monoclinic CdAg$_{2}$SiSSe$_{3}$ (Cm), sodium-for-cadmium substitution ($\mathrm{Na_{Cd}}$), 1/4 substitution | r²SCAN | unit-cell edge length a 8.249 angstrom | b-axis length 8.261 angstrom | cell length c 7.119 angstrom | avg. dopant–NN distance (4 neighbors) 2.795 angstrom | volume change per atom 0.323 %
Zr5RuCo4 (P4/mmm) | MACE-MPA-0 (machine-learned potential) (remark: without LO-TO splitting) | highest Γ-point phonon frequency 211 cm^-1
orthorhombic In$_{3}$PAs$_{2}$ (Imm2), (100) slab, 6.4-Å-thick slab | PBEsol | specific surface energy 0.6 J/m^2
orthorhombic AlGaNAs (Pmn2$_{1}$), (110) slab, 12.6-Å-thick slab | PBEsol | specific surface energy 0.9 J/m^2
Y3Pt2AuZn3 (P31m), Ni substituting for Pt, 1 in 6 | PBEsol | DOS within ~0.4 eV of E$_{F}$ 0.647 states/eV per atom
MnP-type PdGe (Pnma), (110) surface, 7.6 Å film | r²SCAN | work function Φ 4.5 eV
orthorhombic ordered BeHg₀.₅Zn₀.₅Se₀.₅Te₁.₅ (#25) | PET-MAD-S 1.6 (machine-learned potential) | VRH shear modulus G 27.79 GPa | E$_{VRH}$ 70.78 GPa | highest zone-center phonon frequency of the computed cell 469.0 cm^-1 | excess enthalpy over a mechanical mixture of Pmm2 Hg$_{3}$ZnSeTe$_{3}$ and Pmm2 Be$_{3}$ZnSeTe$_{3}$ 15.70 meV per atom | polycrystalline Poisson's ratio ν (Hill average) 0.274 | v$_{L}$ (polycrystal) 3.839 km/s
tetragonal CoV$_{2}$ (I4/mcm) | MACE-MPA-0 (machine-learned potential) | atomic volume 12 A^3/atom
orthorhombic Cr$_{3}$V (Cmcm), (001) slab, 8.1-Å-thick slab | r²SCAN | specific surface energy 3.4 J/m^2
rhombohedral Y$_{3}$SbO$_{6}$ (R$\bar{3}$) | TM | m$_{e}$* 2.31 mₑ
cubic AlCoBe$_{4}$ (F$\bar{4}$3m), palladium-for-cobalt substitution ($\mathrm{Pd_{Co}}$), 1/8 substitution | r²SCAN | computed widest band gap in the vicinity of the Fermi level 0.371 eV | computed occupied-unoccupied gap 0.000 eV
tetragonal Al$_{2}$Rh$_{4}$FeMn (P4/mmm), cobalt-for-manganese substitution ($\mathrm{Co_{Mn}}$), 1/4 substitution | r²SCAN | unit-cell edge length a 4.227 angstrom | cell length c 5.979 angstrom | avg. dopant–NN distance (8 neighbors) 2.592 angstrom | volume change per atom -0.563 %
trigonal AlMo$_{2}$WN$_{4}$ (P3m1), (11$\bar{2}$0) slab, 5.9-Å-thick slab | HSE06 | E$_{vac}$ − E$_{CBM}$ 3.6 eV
tetragonal Ga$_{6}$ZrMg (P4/mmm), neutral magnesium-on-gallium antisite ($\mathrm{Mg_{Ga}}$) (site 1 of 2), relative to the pure elements, supercell of 32 atoms | HSE06 (remark: doubtful: it includes the strain energy of another functional's geometry) | formation energy E$_{f}$ 0.1 eV
CaAg2In (Fm-3m), (110) surface, 7.3 Å film | HSEsol (remark: doubtful) | DOS within ~0.2 eV of E$_{F}$ 0.369 states/eV per atom
trigonal Cd$_{2}$RaP$_{2}$ (P$\bar{3}$m1) | r²SCAN | unit-cell edge length a 4.453 angstrom | cell length c 7.802 angstrom
GaB2P2Sb (P3m1), As substituting for P (next to 3 B and 1 Ga), 1 in 8 | r²SCAN | unit-cell edge length a 3.616 angstrom | cell length c 8.926 angstrom | avg. dopant–NN distance (4 neighbors) 2.287 angstrom | volume change per atom 1.094 %
trigonal AlIn$_{5}$As$_{6}$ (P3m1), neutral aluminum-on-arsenic antisite ($\mathrm{Al_{As}}$) (site 4 of 6), relative to the pure elements, supercell of 36 atoms | r²SCAN | formation energy E$_{f}$ 2.6 eV
hexagonal HfTe (P$\bar{6}$m2), (11$\bar{2}$0) slab, 5.5-Å-thick slab | LDA | work function Φ 3.9 eV
Ga2Al2NP3 (P1), neutral Ga vacancy (next to 1 N), 32-atom cell, from the pure elements | PBEsol | formation energy E$_{f}$ 3.1 eV
rhombohedral Cr$_{3}$InMg$_{2}$S$_{8}$ (R$\bar{3}$m) | r²SCAN (remark: not the ground state) | unit-cell edge length a 7.270 angstrom | cell length c 18.12 angstrom
tetragonal Nb$_{4}$O$_{5}$ (P4$_{2}$/nmc) | rev-vdW-DF2 | DOS within ~0.4 eV of E$_{F}$ 0.318 states/eV per atom
trigonal Cu$_{2}$BaGeSe$_{4}$ (P3$_{1}$21), lead-for-copper substitution ($\mathrm{Pb_{Cu}}$), 1/6 substitution | r²SCAN | energy of substitution 0.8 eV
cubic ZnN$_{2}$O$_{6}$ (Pa$\bar{3}$), neutral vacancy on the zinc sublattice ($\mathrm{V_{Zn}}$), relative to the pure elements, supercell of 36 atoms | SevenNet-l3i5+D3(BJ) (machine-learned potential) | formation energy E$_{f}$ 4.7 eV